DFT results

PET-OMat-S (machine-learned potential) run on Cu4SnN4 [P-43m] finished: lowest zone-center optical phonon frequency (negative if imaginary) = 72.64 cm⁻¹